WSe2, Nb substituting for W in a sheet, 25% Nb
functional: DFT (LDA)
remark: doubtful
net magnetic moment of the simulation cell (spin only): 0.319 Bohr magnetons
maximum site-projected spin moment: 0.052 Bohr magnetons